amorphous Ga-Zn-O with Ga:Zn = 1:5, Ga atom (bonded to 4 O; 3.90 Å from the defect) at interstitial H (charge -1; as a hydroxyl; nearest metals Zn at 2.4 Å, Zn at 2.6 Å, Zn at 2.7 Å, Zn at 2.7 Å and Zn at 2.7 Å) | HSE06 on r2SCAN geometries (remark: such values missed their lab check; a learned potential made the glass; metals trap two of the electrons, and in HSE06 such forms are almost never as stable as charge +1; includes a lasting rearrangement of the glass) | quadrupole coupling C_Q of ⁷¹Ga: -11.9 MHz
amorphous In-Ga oxide (In:Ga = 1:2), Ga atom (bonded to 4 O; 3.95 Å from the defect) (the lower in coupling of 2 such) at interstitial H (charge -1; as a hydroxyl; nearest metals Ga at 2.5 Å, In at 2.7 Å, Ga at 3.1 Å, In at 3.2 Å and Ga at 3.2 Å) | HSE06 on r2SCAN geometries (remark: such values missed their lab check; a learned potential made the glass; the structure isn't a minimum in HSE06; metals trap two of the electrons, and in HSE06 such forms are almost never as stable as charge +1; includes a lasting rearrangement of the glass) | quadrupole coupling C_Q of ⁷¹Ga: 14.1 MHz
amorphous Ga2O3 (a-Ga2O3), Ga atom (neighbours O at 1.85, 1.92, 1.92, 1.97 and 2.22 Å; nearest metal Ga at 2.95 Å; 3.56 Å from the defect) at an O vacancy (charge +2; the missing O was bonded to 3 Ga; nearest metals Ga at 1.6 Å, Ga at 2.1 Å, Ga at 2.2 Å, Ga at 3.1 Å and Ga at 3.3 Å) | r²SCAN (remark: such values missed their lab check; a learned potential made the glass; includes a lasting rearrangement of the glass) | quadrupole coupling C_Q of ⁷¹Ga: 27.0 MHz | field-gradient asymmetry η: 0.10
amorphous In-Ga-O with In:Ga = 1:5, Ga atom (bonded to 4 O; 3.68 Å from the defect) at an O vacancy (charge 0; the missing O was bonded to 3 Ga; nearest metals Ga at 1.5 Å, Ga at 1.5 Å, Ga at 3.4 Å, Ga at 3.7 Å and Ga at 3.7 Å) | r²SCAN (remark: such values missed their lab check; a learned potential made the glass; includes a lasting rearrangement of the glass) | quadrupole coupling C_Q of ⁷¹Ga: 30.8 MHz | field-gradient asymmetry η: 0.40
amorphous Ga-Zn-O with Ga:Zn = 5:1, Ga atom (bonded to 5 O; 4.00 Å from the defect) at interstitial H (charge +1; as a hydroxyl; nearest metals Ga at 2.4 Å, Zn at 2.6 Å, Ga at 2.6 Å, Zn at 3.1 Å and Ga at 3.1 Å) | r²SCAN (remark: such values missed their lab check; a learned potential made the glass; includes a lasting rearrangement of the glass) | quadrupole coupling C_Q of ⁷¹Ga: 13.8 MHz | field-gradient asymmetry η: 0.85
amorphous Ga-Zn-O with Ga:Zn = 1:1, Ga atom (neighbours O at 1.81, 1.88, 1.90 and 2.25 Å; H at 1.66 Å; nearest metal Zn at 2.75 Å; 1.66 Å from the defect) at an O vacancy holding one H (charge -1; as H on metal; the missing O was bonded to 2 Ga and 1 Zn; nearest metals Zn at 1.7 Å, Ga at 1.9 Å, Zn at 2.5 Å, Zn at 3.0 Å and Ga at 3.1 Å) | HSE06 on r2SCAN geometries (remark: such values missed their lab check; a learned potential made the glass; metals trap two of the electrons; includes a lasting rearrangement of the glass) | quadrupole coupling C_Q of ⁷¹Ga: -18.5 MHz | field-gradient asymmetry η: 0.13
amorphous indium gallium zinc oxide with an atomic ratio of In:Ga:Zn = 1:4:1, Ga atom (neighbours O at 1.88, 1.89 and 1.93 Å; H at 1.53 Å; nearest metal Ga at 2.87 Å; 1.53 Å from the defect) at an O vacancy holding one H (charge -1; as H on metal; the missing O was bonded to 3 Ga; nearest metals Ga at 1.7 Å, Ga at 1.7 Å, Ga at 1.7 Å, Ga at 3.5 Å and Ga at 3.7 Å) | r²SCAN (remark: such values missed their lab check; a learned potential made the glass; metals trap two of the electrons, and in HSE06 such forms are almost never as stable as charge +1) | quadrupole coupling C_Q of ⁷¹Ga: -35.1 MHz | field-gradient asymmetry η: 0.26
amorphous Ga-Zn-O with Ga:Zn = 2:1, Ga atom (bonded to 4 O; 3.26 Å from the defect) at an O vacancy holding two H (charge +2; as one H on metal and a hydroxyl; the missing O was bonded to 2 Ga and 1 Zn; nearest metals Ga at 1.8 Å, Ga at 1.9 Å, Zn at 3.2 Å, Ga at 3.4 Å and Ga at 3.5 Å) | LAK on r2SCAN geometries (remark: such values missed their lab check; a learned potential made the glass) | quadrupole coupling C_Q of ⁷¹Ga: -12.9 MHz
amorphous Ga-Zn-O with Ga:Zn = 1:2, Ga atom (bonded to 4 O; 3.85 Å from the defect) at an O vacancy holding two H (charge 0; as two H on metals; the missing O was bonded to 1 Ga and 3 Zn; nearest metals Ga at 1.8 Å, Zn at 2.1 Å, Zn at 2.2 Å, Zn at 3.1 Å and Zn at 3.2 Å) | LAK on r2SCAN geometries (remark: such values missed their lab check; a learned potential made the glass; includes a lasting rearrangement of the glass) | quadrupole coupling C_Q of ⁷¹Ga: 9.4 MHz
amorphous indium gallium zinc oxide with an atomic ratio of In:Ga:Zn = 1:2:1, Ga atom (bonded to 4 O at 1.82 to 1.86 Å), sample 8, generated by quenching, no defect introduced | HSE06 on r2SCAN geometries (remark: such values missed their lab check; a learned potential made the glass) | quadrupole coupling C_Q of ⁷¹Ga: 9.7 MHz
amorphous In-Ga-O with In:Ga = 2:1, Ga atom (bonded to 4 O; to 5 O without the defect; 2.89 Å from the defect) at interstitial H (charge -1; as a hydroxyl; nearest metals In at 2.8 Å, In at 2.9 Å, Ga at 2.9 Å, In at 3.0 Å and In at 3.1 Å) | HSE06 on r2SCAN geometries (remark: such values missed their lab check; a learned potential made the glass; metals trap two of the electrons, and in HSE06 such forms are almost never as stable as charge +1; includes a lasting rearrangement of the glass; the sign means little, as η is near 1) | quadrupole coupling C_Q of ⁷¹Ga: -11.2 MHz
amorphous indium gallium zinc oxide with an atomic ratio of In:Ga:Zn = 1:3:2, Ga atom (bonded to 5 O; 3.81 Å from the defect) at an O vacancy holding two H (charge +2; as one H on metal and a hydroxyl; the missing O was bonded to 2 Ga and 2 Zn; nearest metals Zn at 1.5 Å, Ga at 1.9 Å, Zn at 2.2 Å, Ga at 2.3 Å and Ga at 3.3 Å) | LAK on r2SCAN geometries (remark: such values missed their lab check; a learned potential made the glass) | quadrupole coupling C_Q of ⁷¹Ga: -20.7 MHz
amorphous indium gallium zinc oxide with an atomic ratio of In:Ga:Zn = 1:1:2, Ga atom (bonded to 4 O at 1.79 to 2.00 Å), sample 7, generated by quenching, no defect introduced | HSE06 on r2SCAN geometries (remark: such values missed their lab check; a learned potential made the glass) | quadrupole coupling C_Q of ⁷¹Ga: 28.9 MHz
amorphous indium gallium zinc oxide with an atomic ratio of In:Ga:Zn = 1:3:6, Ga atom (with a share of the trapped electrons; neighbours O at 1.91, 1.92 and 1.96 Å; nearest metal Zn at 2.49 Å; 1.54 Å from the defect) at an O vacancy with one H 2.9 Å away (charge -1; as H on metal; the missing O was bonded to 1 Ga and 2 Zn; the metals nearest to the vacant site are Ga at 1.5 Å, Zn at 1.7 Å, Zn at 1.8 Å, Zn at 2.7 Å and Ga at 3.3 Å) | HSE06 on r2SCAN geometries (remark: such values missed their lab check; a learned potential made the glass; metals trap two of the electrons, and in HSE06 such forms are almost never as stable as charge +1) | quadrupole coupling C_Q of ⁷¹Ga: -23.9 MHz | field-gradient asymmetry η: 0.36
amorphous indium gallium zinc oxide with an atomic ratio of In:Ga:Zn = 3:2:1, Ga atom (bonded to 5 O; 3.55 Å from the defect) at interstitial H (charge -1; as H on metal; nearest metals Zn at 1.7 Å, Zn at 1.8 Å, Ga at 3.1 Å, Zn at 3.1 Å and Ga at 3.2 Å) | HSE06 on r2SCAN geometries (remark: such values missed their lab check; a learned potential made the glass; usually not the lowest form at this charge) | quadrupole coupling C_Q of ⁷¹Ga: -6.5 MHz
a-InGaZnO4 model prepared by cooling at 3 K/ps, Ga atom (bonded to 4 O; 3.36 Å from the defect) at an O vacancy holding one H (charge -1; as H on metal; the missing O was bonded to 1 In, 1 Ga and 1 Zn; nearest metals Zn at 1.7 Å, In at 2.0 Å, Ga at 2.6 Å, Ga at 3.4 Å and Ga at 3.6 Å) | LAK on r2SCAN geometries (remark: such values missed their lab check; a learned potential made the glass; metals trap two of the electrons, and in HSE06 such forms are almost never as stable as charge +1) | quadrupole coupling C_Q of ⁷¹Ga: 18.7 MHz
amorphous In-Ga-O with In:Ga = 3:1, Ga atom (bonded to 4 O at 1.81 to 1.86 Å) (the highest in coupling of 3 such), sample 7, generated by quenching, no defect introduced | HSE06 on r2SCAN geometries (remark: such values missed their lab check; a learned potential made the glass) | quadrupole coupling C_Q of ⁷¹Ga: 12.7 MHz
amorphous indium gallium zinc oxide with an atomic ratio of In:Ga:Zn = 2:3:1, Ga atom (bonded to 4 O; to 5 O without the defect; 2.35 Å from the defect) at an O vacancy holding two H (charge +2; as one H on metal and a hydroxyl; the missing O was bonded to 2 In and 2 Ga; nearest metals Ga at 1.9 Å, Ga at 2.4 Å, In at 2.5 Å, In at 3.0 Å and In at 3.4 Å) | LAK on r2SCAN geometries (remark: such values missed their lab check; a learned potential made the glass) | quadrupole coupling C_Q of ⁷¹Ga: 13.3 MHz
amorphous indium gallium zinc oxide with an atomic ratio of In:Ga:Zn = 4:1:1, Ga atom (bonded to 4 O at 1.82 to 1.87 Å) (the 3rd highest in coupling of 3 such), sample 5, generated by quenching, no defect introduced | r²SCAN (remark: such values missed their lab check; a learned potential made the glass) | quadrupole coupling C_Q of ⁷¹Ga: -14.8 MHz | field-gradient asymmetry η: 0.66
amorphous In-Ga oxide (In:Ga = 1:1), Ga atom (bonded to 5 O at 1.90 to 2.04 Å), defect-free, quenched sample 5 | HSE06 on r2SCAN geometries (remark: such values missed their lab check; a learned potential made the glass) | quadrupole coupling C_Q of ⁷¹Ga: 14.9 MHz